DFT results

With r²SCAN+rVV10, we obtain for the (201) surface of Ag3VSe2S2 (Cmm2) (ending in V over 2 S, from the bulk band edges) a CBM depth below vacuum of 4.15 eV. With HSE06, we obtain for an In2SnTe(101) slab (I-42d) (terminated by a half layer of In, with Te beneath, from the bulk band edges) a CBM depth below vacuum of 4.41 eV. Calculations on an AgCuIn2Te2Se2(20-1) slab (C2) (Se-terminated, with AgIn beneath, from the bulk band edges) with r²SCAN+rVV10 yield a CBM depth below vacuum of 4.91 eV. With HSE06, we obtain for a SrMg2O3(011) slab (Immm) (terminated by a half layer of Sr, with O beneath, from the bulk band edges) a CBM depth below vacuum of -0.64 eV. With HSE06, we obtain for a C9H4MnN2O4(10-3) slab (P2_1/c) (terminated by O (out of C3ONH), with H (out of COH2), C (out of MnC2ON), CH (out of C2OH), CO (out of C2OH), MnCON (out of MnC2ON), COH (out of COH2), C3ONH, 2 C, C3NH (out of C3ONH) and COH2 beneath, from the bulk band edges) a CBM depth below vacuum of 2.99 eV. Calculations on a hexagonal Al4SiC4(11-20) slab (Al4SiC4-terminated, with Al4SiC4 beneath, from the bulk band edges) with HSE06 yield a CBM depth below vacuum of 3.07 eV. With r²SCAN+U, we obtain for a perovskite YVO3(100) slab (Pnma) (terminated by 2 O, with Y beneath, from the bulk band edges) a CBM depth below vacuum of 3.21 eV. With r²SCAN+rVV10, we obtain for a C4H6DyFO6(11-1) slab (C2/m) (terminated by a half layer of H4O2, with H beneath, from the bulk band edges) (remark: 4f levels left out) a CBM depth below vacuum of 1.87 eV. With r²SCAN, we obtain for a LaCuMgFeO6(010) slab (Pc) (terminated by 2 O, with MgO beneath, from the bulk band edges) a CBM depth below vacuum of 5.92 eV. With r²SCAN, we obtain for the (11-1) surface of beta-Cu2V2O7 (C2/c) (ending in CuO3 over CuO, from the bulk band edges) a CBM depth below vacuum of 5.54 eV. With r²SCAN, we obtain for the (201) surface of CaAlB3O7 (Cmme) (ending in O over 2 B, half a plane of Ca, 2 O and 2 O, from the bulk band edges) a CBM depth below vacuum of 0.77 eV. With HSE06, we obtain for an AgInTeS(11-1) slab (Cc) (Ag-terminated, with S beneath, from the bulk band edges) a CBM depth below vacuum of 4.82 eV. Calculations on a Ba2SnF8(110) slab (C2/m) (F-terminated, with Ba beneath, from the bulk band edges) with HSE06 yield a CBM depth below vacuum of 1.72 eV. With r²SCAN+rVV10, we obtain for the (001) surface of Cs(NH3)OH (P21/c) (ending in H (out of CsH2) over H, N, half a plane of H, N, H, Cs, half a plane of H, H, CsH (out of CsH2) and H, from the bulk band edges) a CBM depth below vacuum of -0.42 eV. With r²SCAN+U, we obtain for the (100) surface of NiV2O6 (C2/c) (ending in 2 O over V and O, from the bulk band edges) a CBM depth below vacuum of 6.38 eV. Calculations on a Ca4PdO6(10-11) slab (R-3c) (O-terminated, with 2 Ca beneath, from the bulk band edges) with HSE06 yield a CBM depth below vacuum of 1.31 eV.